First-principles data

α-cristobalite SiO2(101) surface with 4.9 single silanol groups per nm², band of the O-H stretch of weakly hydrogen-bonded OH bonded to Si (the lower in wavenumber of 2 such; 2 modes per cell) at the reacting site before the step O-H* + HfCp(NMe2)3 → O-Hf(C5H5)(NMe2)2* + HNMe2, 1.6 nm² supercell
functional: rev-vdW-DF2
remark: such values missed their lab check in r2SCAN+rVV10
intensity-weighted centroid of the harmonic frequencies: 3539 cm-1

ruthenium metal (Ru) [Fm-3m], under [111] uniaxial compressive stress
functional: DFT (PBEsol)
remark: past the first instability in r2SCAN
compressive Cauchy stress at a compressive strain of 6%: 45.0 GPa
compressive Cauchy stress at a compressive strain of 8%: 61.6 GPa
compressive Cauchy stress at a compressive strain of 10%: 77.6 GPa
compressive Cauchy stress at a compressive strain of 12%: 91.7 GPa
compressive Cauchy stress at a compressive strain of 14%: 100.5 GPa
compressive Cauchy stress at a compressive strain of 14.6%: 100.9 GPa

amorphous HfO2 surface at a coverage of 6.7 F atoms per nm², C atom (bonded to O and 2 C, and to O of the surface) of intact adsorbed hexafluoroacetylacetone (enol), surface coverage 0.84 nm⁻²
functional: HSE06 ΔSCF on r2SCAN+rVV10 geometries
remark: not checked against measurements; one small patch, and a learned potential made the glass; the surface is metastable, as it has a lower form; a bond of the surface opens
C 1s core-level shift vs. gas-phase hexafluoroacetylacetone (reference C bonded to O and 2 C, 1.31, 1.36 and 1.52 Å from its non-H neighbours): -0.08 eV

Al(CH3)Cp adsorbed on Al-terminated Ni2Al3(10-11)
functional: rev-vdW-DF2
ΔΦ upon adsorption (1 adsorbate per 1.21 nm²): -0.15 eV
highest-frequency harmonic mode of the adsorbate: 3070 cm-1